Calculated properties

crystal, symmetry, case, method, remark, result
ordered Si₀.₅Ge₀.₅(0001) slab, P-6m2, "19.3 Å film, hydrogen-capped", LDA, -, IP 4.38 eV
PbAt₂, R-3m, "ultrathin sheet, 1 layer", TASK, -, CBM depth below vacuum 2.87 eV
AlSc₂Y₃N₆(010) slab, C2/m, 9.8 Å film, HISS, -, calculated lowest direct band-gap energy E_dir 2.225 eV
ScFeCo2C, P4/mmm, -, LDA, -, density of states within about 0.4 eV of the Fermi energy 0.799 states/eV per atom; spin polarisation of the electronic states near the Fermi level -22.84 %; maximum spin magnetic moment on a single atom 0.391 μ_B
Zn₂Mg₅Sr, Immm, "Ag substitutional on Mg (AgMg) (10-fold site), 1 in 15", HSE06, -, density of states within about 0.4 eV of the Fermi energy 0.418 states/eV per atom
Al5AsSb4, I-4, "P substituting for Sb, 1 in 16", MS1, -, calculated largest gap near EF 1.552 eV; calculated energy gap between occupied and unoccupied states 1.552 eV
Pt₅YMg₄(110) slab, P4/mmm, 9.4 Å film, r2SCAN+SOC, -, work function Φ 4.06 eV
wolframite-type TaScO₄, -, "Lu substitutional on Sc (LuSc), 1 in 4", PBEsol, -, ΔE_sub -0.02 eV
CuAgBa₂(11-20) slab, R3m, 4.6 Å film, r2SCAN+SOC, -, density of states within about 0.2 eV of the Fermi energy 0.559 states/eV per atom
InZrSeS(11-20) slab, R3m, 7.2 Å film, r2SCAN+SOC, -, density of states within about 0.2 eV of the Fermi energy 0.401 states/eV per atom
TiRb₂F₅, Immm, -, r2SCAN+D3(BJ), -, net magnetic moment μ 0.12 μB/atom
B20 NiSi, -, "Al substitutional on Si (AlSi), 1 in 16", HSE03, "doubtful: the average over energy may be far from the value at the Fermi level itself, and can even change the other way", density of states within about 0.4 eV of the Fermi energy 0.250 states/eV per atom
SnPdSe₂, -, "thin film exposing the (11-20) face, about 8 Å thick (on the ordered crystal's own axes)", PBEsol, -, lattice constant a 6.611 Å; b lattice parameter 6.809 Å; mean nearest-neighbour (NN) spacing 2.582 Å; distance between the outermost atomic planes 5.874 Å
V₂Nb₂CN₃, P3m1, -, r2SCAN+D3(BJ), -, calculated bandgap 0.00 eV
Pt₅MgAs, P4/mmm, "Ag substitutional on Mg (AgMg), 1 in 4", OFR2, -, ΔE_sub 2.89 eV
Al₅NiRu₄, P4/mmm, -, PBEsol, -, C33 336.6 GPa; C44 123.9 GPa; νH 0.277; vL (polycrystal) 6.785 km/s; S-wave velocity of the polycrystalline material 3.767 km/s; elastic-constant Debye temperature TD 532.3 K
Zn₄CdSe₂Te₃(010) slab, Cm, 6.3 Å film, HSE06, -, mean nearest-neighbour (NN) spacing 2.518 Å; vertical distance between the film's topmost and bottommost nuclei 4.710 Å; separation of the closest pair of atoms 2.398 Å
Ga₃AuRh(110) slab, C2/m, 4.4 Å film, r²SCAN, -, mean nearest-neighbour (NN) spacing 2.456 Å; vertical distance between the film's topmost and bottommost nuclei 3.113 Å; separation of the closest pair of atoms 2.384 Å
Sc2MoGa5, I4mm, "Mg substituting for Sc, 1 in 8", PBEsol, -, ΔE_sub 1.36 eV
MoTa₃Si₂(110) slab, Fmm2, 8.7 Å film, PBEsol, -, density of states within about 0.2 eV of the Fermi energy 0.725 states/eV per atom
Mg₂SeI₂, P-3m1, -, rVV10, -, CBM effective mass 0.36 mₑ
Sr2Mg6Sn3, P31m, "neutral Sn-on-Sr antisite, 33-atom cell", r²SCAN, -, density of states within about 0.4 eV of the Fermi energy 0.312 states/eV per atom
Bi₅Ba(100) slab, Immm, 10.1 Å film, PBEsol, -, surface energy 0.39 J/m2
LiPtPd2, Cmmm, -, r²SCAN, -, elastic-constant Debye temperature TD 302.5 K